DFT results

HSE06 ΔSCF predicts that a Si atom (bonded to 2 N at 1.71 to 1.72 Å and 2 Si at 2.32 to 2.37 Å; bonded to the added N; 1.3 Å into the Si from the interface) at a regular Si-Si bond with added N (charge -1; 1.0 Å into the Si from the interface) in a stack of SiO$_2$/Si(001) system with nitrogen incorporation (remark: atoms' shifts narrowly missed their lab check; one small model of the interface; the frozen core made Si's shifts 12% too large in test molecules) has a Si 2p binding energy shift with respect to the average in the interior of defect-free silicon of 0.22 eV.